Simulation summary

## α-cristobalite-type SiO2(101) with a surface fluorine concentration of 4.9 × 10¹⁸ atoms m⁻², C atom (bonded to 3 H and N; one of 8 alike) of intact adsorbed Sn(NMe2)4, at a coverage of 0.61/nm²
HSE06 ΔSCF on r2SCAN+rVV10 geometries results
remark: its lab check passed, but had no case like this
C 1s BE (vs. E_vac of the adsorbate-free surface, one-point calibration to experiment): 291.81 eV

## hydroxylated m-ZrO2(-111) at a bridging OH coverage of 4.5 nm⁻², C atom (in CH3AlCl; bonded to 3 H and Al) of the adsorbed product of the step O-H* + AlMe2Cl → O-AlMeCl* + CH4, at a coverage of 0.75/nm²
HSE06 ΔSCF on r2SCAN+rVV10 geometries results
remark: its lab check passed, but had no case like this; the product may have lower forms
C 1s BE (vs. E_vac of the adsorbate-free surface, one-point calibration to experiment): 288.24 eV

## uncovered (111) face of copper, C atom (bonded to 2 H, N and C; one of 4 alike) of intact adsorbed Hf(NEtMe)4, at a coverage of 0.67/nm²
r2SCAN ΔSCF on r2SCAN+rVV10 geometries results
remark: its lab check passed, but had no case like this
C 1s binding energy (referenced to the Fermi level, calibrated to one measured line): 285.58 eV

## uncovered (0001) face of ruthenium, C atom (bonded to O and 2 C, and to Ru of the surface; C-O 1.39 Å, C-C 1.46 to 1.51 Å, C-surface Ru 2.32 Å; one of 2 alike) of intact adsorbed Ru(acac)3, at a coverage of 0.63/nm²
RPBE ΔSCF on r2SCAN+rVV10 geometries results
remark: its lab check passed, but had no case like this; partly dissociated, with a bond stretched by over 18%
C 1s binding energy (referenced to the Fermi level, calibrated to one measured line): 285.23 eV